{"compound": "a-SiO2 on a-InGaZnO4", "system": "Zn atom (bonded to 5 O at 1.96 to 2.18 Å; 3.8 Å into the amorphous InGaZnO4 from the interface) in a stack", "method": "PBEsol ΔSCF on HSE06 geometries", "remark": "atoms' shifts narrowly missed their lab check; one small model of the interface", "Zn 2p binding energy shift relative to the average inside the amorphous InGaZnO4 [eV]": -0.22, "initial-state component of the zinc 2p chemical shift from the mean peak position inside the amorphous InGaZnO4 [eV]": -0.24, "electronic relaxation contribution to the Zn 2p BE shift from the average over interior zinc atoms of the amorphous InGaZnO4 [eV]": 0.02}
{"compound": "polar orthorhombic (Pca21) HfO2 with Sr on 6.25% of the cation sites and compensating vacancies on 3.12% of the O sites", "system": "(001) film at +2% biaxial strain, one quasi-random Hf30Sr2O62 cell, single domain, axis 1 the long one and 3 along the polarization as counted from fluorite", "method": "r²SCAN+rVV10", "remark": "not checked against measurements", "elastic constant C11 [GPa]": 248, "elastic constant C22 [GPa]": 334, "elastic constant C33 [GPa]": 332, "elastic constant C23 [GPa]": 98, "elastic constant C13 [GPa]": 71, "elastic constant C12 [GPa]": 72}
{"compound": "the gas-phase dissociative ionization e⁻ + Zn(MeCp) → Zn⁺ + MeCp + 2 e⁻", "method": "CCSD(T)//ωB97X-D3(BJ)", "remark": "not checked against measurements", "thermochemical threshold at 0 K [eV]": 10.24}
{"compound": "otherwise hydrogen-saturated 2×1 germanium (001) surface", "system": "band of the symmetric Si-H stretch of SiH3 bonded to Ge (2 modes per cell) at the reacting site after the step Si2H6(g) → SiH3* + SiH3* (at the two atoms of one dimer (bare Ge and bare Ge)), 2.6 nm² cell", "method": "DFT (PBEsol)", "remark": "not checked against measurements; the product may have lower forms", "infrared band strength per cell for out-of-plane polarisation [km/mol]": 33}
{"compound": "Si", "system": "Pt–N defect pair (Pt_{Si}–N_{Si}), charge 0, spin 1/2, about C1 symmetry, nucleus: N with 3 Si at 1.88 Å and 1 Pt at 2.48 Å, part of the defect, 2.48 Å from the atom with the most spin", "method": "PBEsol on HSE06 geometries", "remark": "this charge is never the stable one", "isotropic hyperfine parameter A_iso of ¹⁴N [MHz]": -0.06, "¹⁴N dipolar HFCC A_dip (A∥ = A_iso + 2A_dip) [MHz]": 0.80, "¹⁴N quadrupole coupling constant e²qQ/h [MHz]": -1.83, "spin density integrated over the atom's Voronoi cell [electrons]": 0.018}
{"compound": "amorphous phase of In-Ga-Zn-O with 10:1:1 cation stoichiometry", "system": "In atom (bonded to 6 O; to 5 O without the defect; 2.89 Å from the defect) at interstitial H (charge +1; as a hydroxyl; nearest metals Ga at 2.4 Å, In at 2.6 Å, In at 2.9 Å, In at 3.1 Å and In at 3.3 Å)", "method": "r2SCAN meta-GGA", "remark": "such values missed their lab check, which had only other elements; a learned potential made the glass; includes a lasting rearrangement of the glass", "C_Q (e²qQ/h) of ¹¹⁵In [MHz]": 80, "asymmetry ηQ of the quadrupole coupling tensor": 0.58}
{"compound": "amorphous indium-gallium oxide (3:1 In:Ga)", "system": "O atom (neighbours Ga at 1.86 Å (which has 4 O), In at 2.20 Å (5 O), In at 2.20 Å (6 O), In at 2.25 Å (5 O)), defect-free, quenched sample 4, 1 eV broadening, energy scale calibrated to ZnO's measured peak", "method": "r²SCAN with half a core hole", "remark": "not checked against measurements; a learned potential made the glass", "O K-edge absorption cross section at the 1st of 2 peaks [Mb]": 1.09, "O K-edge XAS peak cross-section (peak 2 of 2) [Mb]": 1.24}
{"compound": "Pd5In3", "space_group": "Pbam, no. 55", "system": "r2SCAN structure, axes c < a < b", "method": "PBEsol + Boltzmann transport with a constant mean free path", "remark": "not checked against measurements", "orbital MR (B ⊥ I, Bλ = 100 T nm, three-axis average) [%]": 4.7, "orbital MR (B ⊥ I, Bλ = 1000 T nm, three-axis average) [%]": 79, "longitudinal orbital MR (three-axis average, field × mean free path = 100 T nm) [%]": 3.5, "longitudinal orbital MR (three-axis average, field × mean free path = 1000 T nm) [%]": 39}